First-principles data

DD-PBE0 on HSE06 geometries predicts that a Ti interstitial in Ge (at the measured lattice, charge +2, spin 1, about C3v symmetry, nucleus: Ge with 4 Ge at 2.44 to 2.57 Å and 1 Ti at 2.58 Å, 2.58 Å from the atom with the most spin, mean of 3 alike) has an atomic spin population (Voronoi partitioning) of 0.020 electrons.
DD-r2SCAN + one-dimensional multiphonon theory with HSE06 coupling gives the complex formed by a F substitutional on O and the In vacancy in cubic In2O3 (on the In site with 6 O neighbours at a mean 2.19 Å, net spin 1 μB at charge +1 and 0 μB at charge 0) (remark: one charge is never the lowest (negative U); the host also self-traps holes; from an extrapolated curve; such values missed their lab check badly, and real capture can be far faster) a σp (direct multiphonon, 300 K, q = 0) of 1.3e-16 cm².
DD-PBE0 on HSE06 geometries gives F on O's site next to Hf on Y's site in cubic Y2O3 (Ia-3) (charge -1, spin 1/2, on the Y site with 6 O at a mean 2.28 Å, about C1 symmetry, nucleus: Y with 6 O at 2.24 to 2.39 Å, 3.77 Å from the atom with the most spin) an atomic spin population (Voronoi partitioning) of 0.146 electrons.
harmonic transition-state theory on rev-vdW-DF2 gives Al(C2H5)2* → Al(C2H5)* + C2H5* on Al-terminated NiAl(100) (remark: this method missed its lab check on barriers) a log10 kf(200 °C) in s⁻¹ of 11.3, a log10 kf(300 °C) in s⁻¹ of 11.5, a log10 kf(400 °C) in s⁻¹ of 11.6 and a log₁₀(k_−1/s⁻¹), reverse step, per site with θ = 1 for each reacting adsorbate, T = 300 °C of 4.1.
RPBE//rev-vdW-DF2 predicts that the reaction Ru(hfac)2(CO)2* + H* → Ru(hfac)(CO)2* + Hhfac* on Ru(0001) precovered with 5.0 H per nm² (1.59 nm² cell, Hhfac: hexafluoroacetylacetone (enol), hfac: hexafluoroacetylacetonate) (remark: the layer rearranges into a higher form than its reference, and a lower one may exist; the search may have missed a lower arrangement of the layer; DFT didn't follow the whole path; the clean surface's cell may differ in width; the clean surface's value is doubtful) has a difference in gas-referenced transition-state energy between the covered and clean surfaces (covered − clean) of -0.42 eV.
ωB97M-V//r2SCAN+rVV10 gives the reaction Li* + F* + N2H4(g) → Li vacancy + LiF(N2H4)(g) at a top Li atom (originally bonded to 5 F) on LiF(100) (1.18 nm² cell) (remark: not checked against measurements) an overall reaction energy, normalised to the number of atoms removed of 3.06 eV.
RPBE//r2SCAN+rVV10 gives the reaction Y* + 3 F* + CH4(g) → YF2(CH3)(g) + HF(g) at the added Y atom (originally bonded to 6 F) on YF3(010) with one added YF3 unit (1.66 nm² cell) (remark: r2SCAN+rVV10 missed its lab check on which materials etch) an overall reaction energy, normalised to the number of atoms removed of 4.56 eV.
harmonic transition-state theory on rev-vdW-DF2 gives the splitting of surface-bound H2O into surface-bound OH and H on the iridium (211) surface already carrying 1.6 cyclopentadienyl ligands per square nanometer (1.82 nm² cell) (remark: this method missed its lab check on clean surfaces' barriers; any barrier to entering the layer is left out) a base-10 logarithm of the reaction probability per incident gas molecule at 300 °C, if not blocked by the layer of -1.1.
r²SCAN predicts that the complex formed by a Zn substitutional on Ga and the N vacancy in GaN (charge 0, atom: Zn with 3 N at 1.97 Å, part of the defect) (remark: the vacancy's electrons may be shared out unevenly) has a ground-state q_Bader(Zn) of 0.97 e.
ωB97M-V with measured sublimation enthalpies gives the reaction W((CH3)3CN)2(N(CH3)2)2(g) + 2 Zn(C2H5)2(g) → W(s) + 2 Zn(g) + 2 CH3C(CH2)CH3(g) + 4 C2H4(g) + 4 HCN(g) + 7 H2(g) (remark: this method missed its lab check) a ΔrH(298 K) of 11.00 eV.
GGA-PBEsol predicts that interfacial Ga at coincident Mo(001)/TiN(001) (one solute atom per 0.79 nm², matched at 8:9 surface cells, rotated by 45°, TiN strained by -0.7% and -0.7%) (remark: not checked against measurements; an idealized interface, with no sites tried inside the TiN) has an impurity segregation energy from substitutional solution in bulk molybdenum, energetically most favourable site (negative if bound) of -1.58 eV.
PBEsol ΔSCF on HSE06 geometries predicts that an O atom (bonded to 3 Hf at 2.02 to 2.29 Å; 2.5 Å from the defect's centre; 4.5 Å into the amorphous HfO2 from the SiO2/HfO2 interface nearest the channel's lower face) at an O vacancy (charge 0; 4.8 Å into the amorphous HfO2 from the SiO2/HfO2 interface nearest the channel's upper face) in a stack of Si(110)/SiO2/HfO2 stack (remark: atoms' shifts narrowly missed their lab check; one small model of the interface; includes this model's interface dipole) has a shift in the oxygen 1s binding energy from its average in the interior of the amorphous SiO2 on the channel's upper face in the structure without the defect of -1.49 eV, an initial-state part of the O 1s CLS referenced to the defect-free amorphous SiO2 mean line on the channel's upper face of -0.15 eV and an O 1s shift, final-state (screening) part, relative to the mean line inside the defect-free amorphous SiO2 on the upper face of the channel of -1.34 eV.